crystal  case  functional  remark  result
polar Pca2₁ phase of ZrO2 with 12.5 cat.% Ta and N on 6.25% of anion sites  cell and ions relaxed to zero stress, single Zr28Ta4O60N4 SQS cell  LDA  not checked against measurements  mean electronic dielectric constant 5.88
clean silicon (001) surface with a 2×1 reconstruction  reaction SiH4(g) → SiH3* + H* (dissociative adsorption) at the two atoms of one dimer (bare Ge and bare Ge), in-plane supercell area 2.36 nm²  transition-state theory on HSE06-D3(BJ)//r²SCAN+rVV10  r2SCAN+rVV10 missed its lab check on barriers  log₁₀ of the rate of crossing the barrier from the gas, per free site, in s⁻¹, at p = 1 Torr and T = 400 °C 1.8; log₁₀ of the rate of crossing the barrier from the gas, per free site, in s⁻¹, at p = 1 Torr and T = 600 °C 2.2; log₁₀ of the rate of crossing the barrier from the gas, per free site, in s⁻¹, at p = 1 Torr and T = 800 °C 2.5; log₁₀ of the rate of crossing the barrier from the gas, per free site, in s⁻¹, at p = 1 Torr and T = 1000 °C 2.7; lg(k/s⁻¹), adsorbed state → TS, at 400 °C 7.6; lg(k/s⁻¹), adsorbed state → TS, at 600 °C 8.7
gas-phase reaction MoCl3 → MoCl2 + Cl  -  RPBE//PBE0-D3(BJ)  -  298 K enthalpy of reaction 380.3 kJ/mol
short-circuited CoSi2(001)/Hf0.5Zr0.5O2(001)/CoSi2(001) capacitor with a ferroelectric Pca2_1 film and Si-terminated electrodes  ordered-alloy film of 12 cation layers, fluorite-structure CoSi2 strained to the film lattice, monodomain with sharp interfaces, polarization relative to the cubic fluorite phase  r²SCAN+rVV10  not checked against measurements  average out-of-plane polar cation–anion displacement in the bulk 0.29 angstrom
gaseous MoCl2(NMe2)⁺  triplet, cation of: dichloro(dimethylamido)molybdenum  B2GP-PLYP-D3(BJ)//ωB97X-D3(BJ)  the singlet is spin-contaminated, so the true gap is probably about twice this; spin-contaminated  electronic energy difference (singlet minus triplet) 0.12 eV
α-Ga2O3  arsenic at the oxygen position (As_O), q = -1  PBEsol (partly with r²SCAN force constants) + T-matrix  not checked against measurements; the defect's scattering is probably a little low; a weak resonance can come from the cell's size  resonant frequency of phonon–defect scattering 1.9 THz
tBuOH adsorbed on hydroxylated monoclinic HfO2(-111), with 2.3 terminal OH and 2.3 bridging OH per nm²  adsorbed without dissociation, 0.76/nm²  RPBE-D3//r²SCAN+rVV10  not checked against measurements  energy of adsorption, negative when adsorption is favorable -1.16 eV
CH2CH adsorbed on Co(0001)  -  rev-vdW-DF2  -  d_min(C–Co), adsorbate C to surface Co 1.92 angstrom; d_min(H–Co), adsorbate H to surface Co 1.80 angstrom; maximum C–H bond distance in the adsorbate 1.16 angstrom; C–C bond length in the adsorbate 1.42 angstrom